Compound & Method & Energy relative to the starting structure [eV] \\
\hline
Si: silicon with 1 C, 1 O, 1 Si and 1 H added, structure 6c669b & PBEsol & 0.12 \\